First-principles data

With CCSD(T)//ωB97X-D3(BJ), we obtain for the gas-phase dissociation GaBr3(SMe2) → GaBr3 + Me2S (remark: not checked against measurements) a ΔE_diss(0 K) of 1.11 eV. Calculations on the gas-phase dissociation Htriaz → (CH3)2CHNN + NHiPr (parent molecule: 1,3-diisopropyltriazene) with CCSD(T)//ωB97X-D3(BJ) (remark: not checked against measurements) yield a ΔE_diss(0 K) of 1.98 eV. With B2GP-PLYP-D3(BJ)//ωB97X-D3(BJ), we obtain for the gas-phase dissociation Co(tBu-dad)2 → Co(tBu-dad) + tBu-dad (tBu-dad: 1,4-di-tert-butyl-1,4-diazabutadiene) (remark: not checked against measurements; a ground state's spin is unsure) a ΔE_diss(0 K) of 3.02 eV. With r²SCAN-D4//ωB97X-D3(BJ), we obtain for the gas-phase dissociation SeCl(NHtBu) → SeCl + NHtBu (remark: not checked against measurements) a ΔE_diss(0 K) of 2.42 eV. With CCSD(T)//ωB97X-D3(BJ), we obtain for the gas-phase dissociation TeMe(NiPr2) → Te(NiPr2) + CH3 (remark: not checked against measurements) a ΔE_diss(0 K) of 2.02 eV. Calculations on the unimolecular gas-phase decomposition of Cr(CO)4(OH2) to Cr(CO)3(OH2) + CO with r²SCAN-D4//ωB97X-D3(BJ) (remark: not checked against measurements) yield a ΔE_diss(0 K) of 1.77 eV. With PBE0-D3(BJ)//ωB97X-D3(BJ), we obtain for the gas-phase dissociation Ti(NCO)(NMe2)3 → Ti(NMe2)3 + NCO (remark: not checked against measurements) a ΔE_diss(0 K) of 4.90 eV. With CCSD(T)//ωB97X-D3(BJ), we obtain for the unimolecular gas-phase decomposition of Co(CO)3(NO) to Co(CO)2(NO) + CO (remark: not checked against measurements; some of this molecule's thresholds have a large triples correction) a ΔE_diss(0 K) of 1.75 eV.